Computed values

## monoclinic SrV₂O₆ (strontium metavanadate) (No. 12), (1 1 0) face, 6.7-Å-thick slab
DFT-HSE06 results
remark: doubtful: the cells may differ in a second way, such as a distortion that only some of them made, so their differences needn't come from the stated change
electron affinity (EA): 3.64 eV